DFT results

Crystal & Case & Theory & Remark & Result \\
\hline
InGaZnO4 quenched into the amorphous state at 3 K ps⁻¹ & Zn atom (bonded to 4 O at 1.96 to 2.00 Å), pristine, quenched model 1 & HSE06 on r²SCAN geometries & such values missed their lab check; a learned potential made the glass & quadrupole coupling C_Q of ⁶⁷Zn 16.9 MHz \\
a-InGaZnO (In:Ga:Zn = 4:2:3) & Zn atom (bonded to 4 O; 3.19 Å from the defect) at an O vacancy holding one H (charge -1; as H on metal; the missing O was bonded to 2 In and 2 Zn; nearest metals Zn at 1.8 Å, Zn at 1.9 Å, In at 2.1 Å, In at 2.5 Å and Zn at 3.6 Å) & r²SCAN & such values missed their lab check; a learned potential made the glass; it may ionize in a larger cell; metals trap two of the electrons, and in HSE06 such forms are almost never as stable as charge +1; the sign means little, as η is near 1 & quadrupole coupling C_Q of ⁶⁷Zn 18.5 MHz; field-gradient asymmetry η 0.91 \\
amorphous In-Zn-O with In:Zn = 1:1 & Zn atom (bonded to 4 O; 3.69 Å from the defect) at an O vacancy holding one H (charge -1; as H on metal; the missing O was bonded to 2 In and 1 Zn; nearest metals In at 1.6 Å, In at 1.8 Å, Zn at 2.3 Å, In at 3.2 Å and In at 3.3 Å) & LAK on r²SCAN geometries & such values missed their lab check; a learned potential made the glass; the structure isn't a minimum in HSE06; it may ionize in a larger cell; metals trap two of the electrons, and in HSE06 such forms are almost never as stable as charge +1 & quadrupole coupling C_Q of ⁶⁷Zn -20.5 MHz \\
amorphous In-Ga-Zn oxide (In:Ga:Zn = 1:3:2) & Zn atom (bonded to 4 O; 3.58 Å from the defect) at an O vacancy (charge +2; the missing O was bonded to 2 In, 1 Ga and 1 Zn; nearest metals In at 2.1 Å, Ga at 2.2 Å, Zn at 2.5 Å, Zn at 3.6 Å and In at 3.6 Å) & HSE06 on r²SCAN geometries & such values missed their lab check; a learned potential made the glass & quadrupole coupling C_Q of ⁶⁷Zn 23.7 MHz \\